First-principles data

At the r2SCAN ΔSCF on r2SCAN+rVV10 geometries level, a C atom (bonded to 2 C and F) of intact adsorbed hexafluorobutadiene on clean (001)-oriented monoclinic HfO2 surface (coverage 0.95 per nm²) (remark: its lab check passed, but had no case like this; the surface is metastable, as it has a lower form; at best metastable, as a reacted form is lower; a bond of the surface opens) shows a C 1s binding energy (referenced to the vacuum level of the adsorbate-free surface, calibrated to one measured line) of 292.83 eV.